| Crystal | Symmetry | Case | Method | Result | measured |
|---|---|---|---|---|---|
| Cs2HgGeS4 | C2 | on the lattice of Cs2HgSnS4 | r2SCAN | minimum optical phonon frequency ω_min at the Γ point (imaginary modes negative) 36.82 cm^-1; relative permittivity εr (electronic contribution, averaged over directions) 4.374; orientationally averaged refractive index in the long-wavelength limit 2.091 | - |
| K2SrTa2O7 | I4/mmm | - | PBEsol | minimum optical phonon frequency ω_min at the Γ point (imaginary modes negative) 65.82 cm^-1; relative permittivity εr (electronic contribution, averaged over directions) 4.176; orientationally averaged refractive index in the long-wavelength limit 2.043; optical birefringence (extraordinary minus ordinary) -0.137 | - |
| trigonal Ti6O | P-31m, No. 162 | - | SevenNet-l3i5 (machine-learned potential) | minimum optical phonon frequency ω_min at the Γ point (imaginary modes negative) 129.8 cm^-1 | - |
| 2H-Si | - | - | PBEsol | minimum optical phonon frequency ω_min at the Γ point (imaginary modes negative) 93.74 cm^-1; average κL at room temperature 102.0 W/m·K; in-plane (⊥ c) lattice thermal conductivity at room temperature 105.2 W/m·K; c-axis lattice thermal conductivity at room temperature 95.53 W/m·K; isotopically pure lattice thermal conductivity κ_pure at room temperature, averaged over x, y and z 106.9 W/m·K | Si (diamond cubic, Fd-3m): thermal conductivity 150 W/(m K) (300 K); Si (diamond, Fd-3m): thermal conductivity 156 W/(m K) (293 K); Si (fcc, Fd-3m): thermal conductivity 148 W/(m K) (298 K) |
| rhombohedral TiTaC2 | R3m, No. 160 | - | r2SCAN | minimum optical phonon frequency ω_min at the Γ point (imaginary modes negative) 177.6 cm^-1 | - |
| rhombohedral SbAlF6 | R-3, No. 148 | - | vdW-DF2 | minimum optical phonon frequency ω_min at the Γ point (imaginary modes negative) 137.9 cm^-1 | - |
| CdZn4S4Se | R3m | - | r2SCAN | minimum optical phonon frequency ω_min at the Γ point (imaginary modes negative) 33.01 cm^-1; in-plane (⊥ c) lattice thermal conductivity at room temperature 7.867 W/m·K | - |
| Rb4Li2BiSb | Amm2 | -3% uniaxial strain along [001] | r2SCAN | minimum optical phonon frequency ω_min at the Γ point (imaginary modes negative) 40.96 cm^-1 | - |